First-principles data

## FeNi2 [Cmcm, no. 63], (001)-oriented surface, 8.7-Å-thick slab
GGA-PBEsol results
surface energy: 2.71 J/m^2

## Ti4Ru [R-3m]
r2SCAN meta-GGA results
length of lattice vector a: 4.461 angstrom
c-axis lattice parameter: 13.86 angstrom
D_calc: 6.099 g/cm^3
average distance from each atom to its closest neighbor: 2.599 angstrom
shortest interatomic distance: 2.516 angstrom

## ordered Hg0.5Zn0.5S0.5Te0.5 [I212121, no. 24], neutral vacancy on the zinc sublattice, 32-site supercell, all Δμ = 0 relative to the elemental phases
DFT-LDA results
E_form: 2.33 eV

## MgRh2 [Fd-3m, no. 227]
GGA-PBEsol results
average DOS within approximately ±0.4 eV of the Fermi level: 1.071 states/eV per atom
arithmetic mean of the Voigt and Reuss shear moduli: 65.33 GPa
Young's modulus (Voigt–Reuss–Hill average): 173.6 GPa
elastic constant C11: 228.9 GPa
elastic constant C12: 138.5 GPa
elastic constant C44: 83.64 GPa

## ordered Cd0.5Zn0.5Se0.5Te0.5 [Cc, no. 9], (010)-oriented surface, 8.6-Å-thick slab
HISS results
calculated minimum direct band gap: 2.752 eV

## HfCrFeAl [F-43m, no. 216], (110)-oriented surface, 6.5-Å-thick slab
DFT-LDA results
WF: 4.24 eV

## MoIr6Rh [P-6m2, no. 187], neutral vacancy on the iridium sublattice (site 1 of 2), 24-atom host supercell
GGA-PBEsol results
average DOS within approximately ±0.4 eV of the Fermi level: 0.956 states/eV per atom

## Sc3Hf4Zr4 [Immm], (110) surface, 7.7 Å film
r²SCAN+SOC results
average DOS within approximately ±0.2 eV of the Fermi level: 1.567 states/eV per atom